Computed values

Q: What does HSE06 give for nitrogen substituting for oxygen near the interface of amorphous Al2O3 on amorphous In3GaZn2O8 (distance to interface 1 = 6.9 Å, in a-In3GaZn2O8, nearest neighbors 1 × Ga, 1 × In, 2 × Zn) (remark: one site in one model; the glass itself may hold the carrier; includes a wider rearrangement of the stack; not converged with the cell's size; this method missed its lab check)?
A: The transition level above valence band of amorphous In3GaZn2O8 (+5/+3) is 1.61 eV, the transition level below conduction band of amorphous In3GaZn2O8 (+5/+3) is 0.65 eV, the transition level above valence band of amorphous Al2O3 (+5/+3) is 1.49 eV, the transition level below conduction band of amorphous Al2O3 (+5/+3) is 3.95 eV, the transition level above valence band of amorphous In3GaZn2O8 (+3/-1) is 1.74 eV and the transition level below conduction band of amorphous In3GaZn2O8 (+3/-1) is 0.52 eV.

Q: What does HSE06 give for N on O's site with added H near the interface of amorphous HfO2 on amorphous In3GaZn2O8 (2.6 Å into the amorphous In3GaZn2O8 from interface 1) (remark: one site in one model; a metastable level; the glass itself may hold the carrier; the passivant doesn't stay bonded at the defect; a nearby site is lower; a lower state of another sort isn't counted; includes a wider rearrangement of the stack; this method missed its lab check)?
A: The transition level above valence band of amorphous In3GaZn2O8 (+5/+4) is 1.90 eV.